Simulation summary

bare TiN(100) versus amorphous SiO2 with 4.1 OH per nm², initial uptake of (benzene)(1,3-cyclohexadiene)ruthenium after the inhibitor bis(dimethylamino)dimethylsilane (100 Pa; a layer with a one-molecule gap in each cell wherever it stays), precursor at 10 Pa; transition-state theory on optB88-vdW//r2SCAN+rVV10 (no better than guessing on published processes) (remark: r2SCAN+rVV10 missed its lab check on sticking probabilities; first steps on ideal surfaces, not a film's selectivity; one patch of a glass that a learned potential made; the slab has a lower form; this approach missed its lab check on selectivity; uptake on SiO2 is rough; uptake on TiN(100) is rough); log₁₀(r(TiN(100))/r(SiO2)), T = 150 °C: 16.0; log₁₀(r(TiN(100))/r(SiO2)), T = 250 °C: 14.4